cubic copper (Cu) (Fm-3m), substitutional Co-F pair (both on Cu sites), 108-site supercell, 4.61 Å apart, on lattice sites 4.37 Å apart, sharing no host neighbours by PBEsol on rescaled r2SCAN geometries (remark: the same calculation in r2SCAN missed its lab check on indium's pairs in Cu and Ag) => binding energy E_b (positive values indicate an attractive interaction) 0.022 eV
a single Nb adatom on Rh(110) by PBEsol (remark: the same calculation in r2SCAN+rVV10 missed its lab check on barriers; the adatom is metastable, as it's lower once it enters or rearranges the surface) => hopping diffusion barrier E_hop along the lowest-barrier direction 0.303 eV, E_d (hopping, second easiest direction) 1.865 eV, E_a (exchange mechanism, adatom with surface atom) 0.375 eV
O-deficient monoclinic Hf0.75Zr0.25O2 (P21/c) with 6.25% of O sites vacant and uncompensated, stress-free, one quasi-random Hf24Zr8O60 cell by HSE06 on r2SCAN+rVV10 geometries (remark: not checked against measurements) => HOMO offset relative to the polar orthorhombic Pca2_1 phase, with levels aligned at the anions -0.16 eV, CBM relative to the polar Pca21 phase's CBM, anion-aligned -0.17 eV
gas-phase abstraction Al(CH3CH(CH3)O)(CH3)2 + Br → Al(CH3C(CH3)O)(CH3)2 + HBr by r2SCAN-D4//ωB97X-D3(BJ) => H(products) − H(reactants) at 298 K -2.1 kJ/mol
aqueous cleavage of the Si-O bond of Si(CH3)2-O in the ring Si(CH3)2O(SiH2O) (a cluster model of a low-k organosilicate) by HF with H3O⁺, 3 further explicit waters, etchant at 1 mol/L, its parts already together, associative path by r2SCAN-D4/SMD//B3LYP-D4 (remark: this method missed its lab check) => Gibbs free energy of activation ΔG‡ at 25 °C for the greatest climb from the reactants or any previously reached minimum 37.9 kJ/mol, base-10 logarithm of the per-bond Eyring rate in s⁻¹ at 25 °C and a pre-associated etchant concentration of 1 mol L⁻¹ 6.2
gaseous Mg(vinyl)Cl, name: chloro(vinyl)magnesium by binary-encounter-Bethe (BEB) theory on G0W0 levels//ωB97X-D3(BJ) (remark: not checked against measurements) => total electron-impact ionization cross section at 100 eV 11.0 Å², total electron-impact ionization cross section at 200 eV 8.34 Å², total electron-impact ionization cross section at 500 eV 4.72 Å², total electron-impact ionization cross section at 1000 eV 2.81 Å²
α-alumina (R-3c), oxygen–yttrium complex (O_i–Y_Al), charge +2, spin 1, about C1 symmetry, nucleus: O with 3 Al at 1.80 to 1.89 Å and 1 Y at 2.21 Å, 2.16 Å from the atom with the most spin by DD-PBE0 on HSE06 geometries => isotropic hyperfine interaction with the oxygen-17 nucleus -27.0 MHz, uniaxial hyperfine constant b of the oxygen-17 nucleus (A∥ = a + 2b) -18.1 MHz, ¹⁷O C_Q 2.97 MHz, site spin magnetisation (Voronoi-cell integration) 0.207 electrons
amorphous In-Zn oxide (In:Zn = 2:1), O atom (neighbours Zn at 1.99 Å (which has 4 O), In at 2.09 Å (5 O), In at 2.14 Å (5 O), In at 2.21 Å (6 O)), defect-free, quenched sample 6 by HSE06 ΔSCF on r2SCAN geometries (remark: not checked against measurements; a learned potential made the glass) => O 1s core-level shift (CLS) from the mean O binding energy in the pristine film 0.09 eV
a single Cr adatom on Hf(0001) by r2SCAN+rVV10 (remark: this method missed its lab check on barriers; the slab's magnetism may be an artefact) => hopping diffusion barrier E_hop along the lowest-barrier direction 0.052 eV
cubic ordered Ga0.75Al0.25P (P-43m), arsenic at an interstitial site, an ordered alloy by DD-RSH-CAM (remark: a lower state may be missing; a charge may not be stable; the guest may have taken a host atom's site; a further charge may be stable; this method missed its lab check) => maximum stable charge state 3 e
the aqueous cleavage of the Ti-O bond of Ti(OSiH3)2(OH)-OSiH3 (a cluster model of a silicate of Ti) by HCl, 3 further explicit waters, etchant at 1 mol/L, its parts already together, a path on which the metal first binds the new group by LC-ωPBE-D3(BJ)/SMD//B3LYP-D4 (remark: this method missed its lab check; the metal has fewer neighbors than in many solids, so may react far more easily than its film; the metal may hold too few waters; ωB97M-V's barriers on metals are below measured ones; forms with a further bridge, which can be much lower, were left out) => ΔG‡(25 °C, largest rise from reactants or any earlier minimum, incl. off-path) 50.3 kJ/mol, base-10 logarithm of the per-bond Eyring rate in s⁻¹ at 25 °C and a pre-associated etchant concentration of 1 mol L⁻¹ 4.0
non-crystalline Ga-Zn oxide of metal composition Ga:Zn = 2:1, O atom (bonded to 3 Ga and 1 Zn; to 2 Ga and 1 Zn without the defect; 3.96 Å from the defect) at interstitial H (charge +1; as a hydroxyl; nearest metals Zn at 2.4 Å, Ga at 2.4 Å, Ga at 2.6 Å, Zn at 2.6 Å and Ga at 2.8 Å) by HSE06 on r2SCAN geometries (remark: such values missed their lab check; a learned potential made the glass; includes a lasting rearrangement of the glass) => C_Q (e²qQ/h) of ¹⁷O -2.71 MHz
interstitial H in amorphous In-Al oxide (In:Al = 2:1) by HSE06 (relaxed in HSE06) (remark: a learned potential made the glass; not checked against measurements; the RPA puts such levels lower in energy) => standard deviation of ε(+1/-1) across sites (hydride only for q = -1) 0.16 eV
amorphous oxide with a metal composition of In:Ga:Zn = 2:1:1, O atom (bonded to 4 In; 3.23 Å from the defect) at an O vacancy holding one H (charge +1; as H on metal; the missing O was bonded to 1 In, 2 Ga and 1 Zn; nearest metals Ga at 1.8 Å, Zn at 1.8 Å, In at 2.2 Å, Ga at 2.9 Å and In at 3.7 Å) by LAK on r2SCAN geometries (remark: such values missed their lab check; a learned potential made the glass) => C_Q (e²qQ/h) of ¹⁷O 1.82 MHz
interstitial H in amorphous In-Ga-Zn oxide (In:Ga:Zn = 3:1:1) by HSE06 (relaxed in HSE06) (remark: a learned potential made the glass; the activation energy is too high, to judge by measurements) => standard deviation across samples of the long-range diffusion barrier starting from the lowest-energy site, charge +1 0.13 eV
hydroxylated wurtzite ZnO(10-10), with 3.0 terminal OH, 3.0 bridging OH and 3.0 H2O per nm², reaction O-H* + WF6 → O-WF5* + HF (first ligand exchange), 1.34 nm² cell by transition-state theory on rev-vdW-DF2//r2SCAN+rVV10 (remark: r2SCAN+rVV10 missed its lab check on barriers; other bonds change too) => log10(rate/s⁻¹) per free site from the gas at 1 Torr, 300 °C 3.9, log10(rate/s⁻¹) per free site from the gas at 1 Torr, 400 °C 3.5, log10 of the rate constant in s⁻¹ from the adsorbed state at 100 °C 0.2, log10 of the rate constant in s⁻¹ from the adsorbed state at 200 °C 3.0, log10 of the rate constant in s⁻¹ from the adsorbed state at 300 °C 4.7, log10 of the rate constant in s⁻¹ from the adsorbed state at 400 °C 6.0
product complex of the gas-phase protolysis Ta((CH3)3CN)(N(CH3)2)3 + CH3OH → Ta((CH3)3CN)(N(CH3)2)2(CH3O) + HN(CH3)2, singlet by ωB97M-V//ωB97X-D3(BJ) (remark: not checked against measurements) => ΔH(298 K) relative to separated reactants -115.6 kJ/mol
amorphous In-Ga-Zn oxide (In:Ga:Zn = 1:4:1), O atom (bonded to 3 Ga; 3.34 Å from the defect) at an O vacancy holding one H (charge +1; as H on metal; the missing O was bonded to 1 In, 1 Ga and 1 Zn; nearest metals Ga at 1.9 Å, In at 2.2 Å, Zn at 2.2 Å, Ga at 3.4 Å and Ga at 3.6 Å) by r2SCAN (remark: such values missed their lab check; a learned potential made the glass) => C_Q (e²qQ/h) of ¹⁷O 4.37 MHz, η (EFG) 0.55
GaN (P63mc) with Al on 6.25% of the Ga sites (2.7×10²¹ cm⁻³), periodic array of neutral dopants, at the undoped r2SCAN lattice, no spin-orbit coupling by LAK on r2SCAN geometries (remark: the same calculation in HSE06 missed its lab check) => calculated Δ(E_C − E_V) on doping for the host-like band edges 0.098 eV
β-silicon nitride, silicon–aluminum complex (Si_N–Al_Si), charge +1, spin 1/2, on the N site with 3 Si at a mean 1.73 Å, about C1 symmetry, nucleus: Si with 3 N at 1.70 to 1.73 Å and 1 Si at 2.21 Å, 2.21 Å from the atom with the most spin by HSE06 (remark: this charge is never the stable one) => site spin magnetisation (Voronoi-cell integration) 0.032 electrons, local s-channel spin population (PAW-sphere projection) 0.004 electrons, site-projected net spin of p character (PAW sphere) 0.010 electrons, d contribution to the site's PAW-sphere spin magnetisation 0.004 electrons
cubic cobalt disilicide (CoSi2) (Fm-3m), diffusion of interstitial beryllium by PBEsol on r2SCAN geometries (remark: not checked against measurements) => migration barrier in all three dimensions 2.35 eV, solution energy at the highest saddle point, relative to bulk Be 2.89 eV
Tm-doped polar orthorhombic HfO2 (Pca2₁) with Tm on 6.25% of cation sites and charge-compensating vacancies on 1.56% of O sites, stress-free, one quasi-random Hf30Tm2O63 cell by r2SCAN+rVV10 => orientationally averaged static dielectric constant, clamped cell 20.8, κ along the long axis a (static, fixed strain) 18.5, constant-strain static dielectric constant, b-axis component 22.2, ε_33^S (static, polar axis c) 21.8
the reaction Ti(C6H6)2* → Ti(C6H6)* + C6H6* on Si-terminated C54-TiSi2(111) precovered with 5.5 I per nm², 1.82 nm² cell by RPBE//rev-vdW-DF2 (remark: DFT didn't follow the whole path; the reactant is unbound in this method, so this means little) => activation energy (E_a) relative to the adsorbed reactant state 0.17 eV
polar orthorhombic ZrO2 (space group Pca2_1) with 6.25% of the cations replaced by Zn and 6.25% by W, stress-free, one quasi-random Zr28Zn2W2O64 cell by r2SCAN+rVV10 (remark: not checked against measurements) => mean electronic dielectric constant 5.16